{"compound": "wurtzite AlN with Mg on 8.33% of the cation sites and Zr on 8.33% of the cation sites", "system": "(0001) film at -1% biaxial strain, one quasi-random Al40Mg4Zr4N48 cell", "method": "r²SCAN+rVV10", "mean Born effective charge of Al (perpendicular to c) [e]": 2.56, "mean Born effective charge of Al (along c) [e]": 2.71, "mean Born effective charge of Mg (perpendicular to c) [e]": 1.83, "mean Born effective charge of Mg (along c) [e]": 2.06, "mean Born effective charge of Zr (perpendicular to c) [e]": 3.83, "mean Born effective charge of Zr (along c) [e]": 4.16}
{"compound": "Si-substituted wurtzite AlN (cation-site fraction 6.25%) with compensating cation vacancies (cation-site fraction 2.08%)", "system": "stress-free, one quasi-random Al44Si3N48 cell", "method": "r²SCAN+rVV10", "mean Born effective charge of Al (perpendicular to c) [e]": 2.54, "mean Born effective charge of Al (along c) [e]": 2.70, "mean Born effective charge of Si (perpendicular to c) [e]": 3.08, "mean Born effective charge of Si (along c) [e]": 3.16, "mean Born effective charge of N (perpendicular to c) [e]": -2.52, "mean Born effective charge of N (along c) [e]": -2.67}
{"compound": "wurtzite AlN co-doped with Ca (16.7% of cation sites) and Si (16.7% of cation sites)", "system": "(0001) film at -2% biaxial strain, one quasi-random Al32Ca8Si8N48 cell", "method": "r²SCAN+rVV10", "mean Born effective charge of Al (perpendicular to c) [e]": 2.58, "mean Born effective charge of Al (along c) [e]": 2.70, "mean Born effective charge of Ca (perpendicular to c) [e]": 2.22, "mean Born effective charge of Ca (along c) [e]": 2.21, "mean Born effective charge of Si (perpendicular to c) [e]": 3.09, "mean Born effective charge of Si (along c) [e]": 3.19}
{"compound": "wurtzite Al0.75Sc0.25N with Zn on 2.08% of the cation sites and Zr on 2.08% of the cation sites", "system": "stress-free, one quasi-random Al34Sc12ZrZnN48 cell", "method": "r²SCAN+rVV10", "mean Born effective charge of Al (perpendicular to c) [e]": 2.61, "mean Born effective charge of Al (along c) [e]": 2.73, "mean Born effective charge of Sc (perpendicular to c) [e]": 3.01, "mean Born effective charge of Sc (along c) [e]": 3.27, "mean Born effective charge of Zn (perpendicular to c) [e]": 1.81, "mean Born effective charge of Zn (along c) [e]": 1.90}
{"compound": "vacancy-compensated HfO2:Al (space group P42/nmc, 12.5 at.% Al on a cation basis, 3.12% of O sites empty, dopants successively filling neighboring cation planes ⊥ b of the polar phase)", "system": "stress-free, Hf28Al4O62 cell", "method": "r²SCAN+rVV10", "remark": "the tetragonal cell is distorted, and is tetragonal only on average", "mean Born effective charge of Al [e]": 3.18, "mean Born effective charge of Hf [e]": 5.15, "mean Born effective charge of O [e]": -2.53}
{"compound": "wz-Al0.75Sc0.25N with a cation-site La concentration of 16.7%", "system": "(0001) film at +2% biaxial strain, one quasi-random Al28Sc12La8N48 cell", "method": "r²SCAN+rVV10", "mean Born effective charge of Al (perpendicular to c) [e]": 2.67, "mean Born effective charge of Al (along c) [e]": 2.76, "mean Born effective charge of La (perpendicular to c) [e]": 3.86, "mean Born effective charge of La (along c) [e]": 3.86, "mean Born effective charge of Sc (perpendicular to c) [e]": 3.06, "mean Born effective charge of Sc (along c) [e]": 3.39}
{"compound": "aluminum and vanadium co-doped HfO2, monoclinic P21/c polymorph, 3.12% and 3.12% of cation sites respectively", "system": "stress-free, one quasi-random Hf30AlVO64 cell", "method": "r²SCAN+rVV10", "mean Born effective charge of Al [e]": 3.49, "mean Born effective charge of Hf [e]": 5.15, "mean Born effective charge of V [e]": 5.46, "mean Born effective charge of O [e]": -2.55}
{"compound": "Al,Nb-codoped polar orthorhombic ZrO2 (Pca2₁) with 12.5% Al and 12.5% Nb on the cation sites", "system": "stress-free, one quasi-random Zr24Al4Nb4O64 cell", "method": "r²SCAN+rVV10", "mean Born effective charge of Al [e]": 3.41, "mean Born effective charge of Zr [e]": 5.37, "mean Born effective charge of Nb [e]": 6.16, "mean Born effective charge of O [e]": -2.61}
{"compound": "wurtzite AlN co-doped with Mg (16.7% of cation sites) and Zr (16.7% of cation sites)", "system": "(0001) film at 0% biaxial strain, one quasi-random Al32Mg8Zr8N48 cell", "method": "r²SCAN+rVV10", "mean Born effective charge of Al (perpendicular to c) [e]": 2.62, "mean Born effective charge of Al (along c) [e]": 2.74, "mean Born effective charge of Mg (perpendicular to c) [e]": 1.84, "mean Born effective charge of Mg (along c) [e]": 2.03, "mean Born effective charge of Zr (perpendicular to c) [e]": 3.84, "mean Born effective charge of Zr (along c) [e]": 4.20}
{"compound": "wurtzite AlN co-doped with Ca (8.33% of cation sites) and Hf (8.33% of cation sites)", "system": "(0001) film at 0% biaxial strain, one quasi-random Al40Ca4Hf4N48 cell", "method": "r²SCAN+rVV10", "mean Born effective charge of Al (perpendicular to c) [e]": 2.57, "mean Born effective charge of Al (along c) [e]": 2.72, "mean Born effective charge of Ca (perpendicular to c) [e]": 2.16, "mean Born effective charge of Ca (along c) [e]": 2.32, "mean Born effective charge of Hf (perpendicular to c) [e]": 3.55, "mean Born effective charge of Hf (along c) [e]": 4.07}
{"compound": "polar orthorhombic (Pca21) Hf0.5Zr0.5O2 with Al on 6.25% of the cation sites, Ce on 3.12% of the cation sites and compensating vacancies on 1.56% of the O sites", "system": "stress-free, one quasi-random Zr15Hf14Al2CeO63 cell", "method": "r²SCAN+rVV10", "mean Born effective charge of Al [e]": 3.43, "mean Born effective charge of Hf [e]": 5.20, "mean Born effective charge of Zr [e]": 5.31, "mean Born effective charge of Ce [e]": 5.38, "mean Born effective charge of O [e]": -2.62}
{"compound": "wurtzite Al0.67Sc0.33N with Be on 12.5% of the cation sites and compensating vacancies on 4.17% of the N sites", "system": "stress-free, one quasi-random Al26Sc16Be6N46 cell", "method": "r²SCAN+rVV10", "mean Born effective charge of Al (perpendicular to c) [e]": 2.58, "mean Born effective charge of Al (along c) [e]": 2.76, "mean Born effective charge of Sc (perpendicular to c) [e]": 3.05, "mean Born effective charge of Sc (along c) [e]": 3.27, "mean Born effective charge of Be (perpendicular to c) [e]": 1.72, "mean Born effective charge of Be (along c) [e]": 1.87}
{"compound": "wz-AlN with a cation-site Lu concentration of 8.33%", "system": "(0001) film at +1% biaxial strain, one quasi-random Al44Lu4N48 cell", "method": "r²SCAN+rVV10", "mean Born effective charge of Al (perpendicular to c) [e]": 2.56, "mean Born effective charge of Al (along c) [e]": 2.72, "mean Born effective charge of Lu (perpendicular to c) [e]": 2.81, "mean Born effective charge of Lu (along c) [e]": 3.15, "mean Born effective charge of N (perpendicular to c) [e]": -2.58, "mean Born effective charge of N (along c) [e]": -2.76}
{"compound": "wurtzite AlN with Gd on 4.17% of the cation sites", "system": "stress-free, one quasi-random Al46Gd2N48 cell", "method": "r²SCAN+rVV10", "mean Born effective charge of Al (perpendicular to c) [e]": 2.55, "mean Born effective charge of Al (along c) [e]": 2.70, "mean Born effective charge of Gd (perpendicular to c) [e]": 3.18, "mean Born effective charge of Gd (along c) [e]": 3.31, "mean Born effective charge of N (perpendicular to c) [e]": -2.57, "mean Born effective charge of N (along c) [e]": -2.72}
{"compound": "wurtzite AlN co-doped with Mg (12.5% of cation sites) and Ge (12.5% of cation sites)", "system": "stress-free, one quasi-random Al36Mg6Ge6N48 cell", "method": "r²SCAN+rVV10", "mean Born effective charge of Al (perpendicular to c) [e]": 2.55, "mean Born effective charge of Al (along c) [e]": 2.69, "mean Born effective charge of Ge (perpendicular to c) [e]": 3.04, "mean Born effective charge of Ge (along c) [e]": 3.16, "mean Born effective charge of Mg (perpendicular to c) [e]": 1.81, "mean Born effective charge of Mg (along c) [e]": 1.98}
{"compound": "wurtzite AlN co-doped with Zn (16.7% of cation sites) and Si (16.7% of cation sites)", "system": "(0001) film at +2% biaxial strain, one quasi-random Al32Zn8Si8N48 cell", "method": "r²SCAN+rVV10", "mean Born effective charge of Al (perpendicular to c) [e]": 2.59, "mean Born effective charge of Al (along c) [e]": 2.76, "mean Born effective charge of Zn (perpendicular to c) [e]": 1.84, "mean Born effective charge of Zn (along c) [e]": 1.95, "mean Born effective charge of Si (perpendicular to c) [e]": 3.13, "mean Born effective charge of Si (along c) [e]": 3.20}